compound; symmetry; case; measured; functional; computed bandgap energy [eV]
Sr2Si3Al; P-6m2; -; -; DFT (LDA); 0.00
NbSiBi; P4/nmm; -; -; r2SCAN+SOC; 0.00
Ba3Ca2SnS6; C2; -; -; DD-r2SCANH; 3.08
ZrTaAu; P4/nmm; -; -; DFT-HSE06; 0.00
6H-silicon carbide; -; +2.4% biaxial strain in the (0001) plane; unstrained SiC (6H, P63mc): band gap = 3.0 eV (300 K); evGW0@PBEsol; 2.76
SiBr3 (hexabromodisilane); R-3; at 3 GPa; -; r2SCANh; 5.14
AlCdAgSe3; Cm; -; -; DFT-HSE06; 1.33
Mg2Cd4S3Se3; Cm; -; -; DFT-HSE06; 1.35